Computed values

When the Pd3AuSn (001) surface (space group C2/c) (4.6 Å film) is calculated with r2SCAN+SOC, the electronic density of states near the Fermi level (within about 0.2 eV) is 0.375 states/eV per atom.
We ran DFT (r2SCAN) on the Sc6Sn2Si (10-10) surface (space group P-62m) (13.3 Å film) and found that its electronic density of states near the Fermi level (within about 0.2 eV) is 1.346 states/eV per atom.
When the (001) surface of Sc3Te4 (space group C2/m) (6.3 Å film) is calculated with DFT (r2SCAN), the electronic density of states near the Fermi level (within about 0.2 eV) is 0.542 states/eV per atom.
We ran HISS on a thin (101)-oriented layer of Pd2AgCu3 (about 8 Å thick ({310} on the underlying cubic axes)) and found that its electronic density of states near the Fermi level (within about 0.2 eV) is 0.187 states/eV per atom.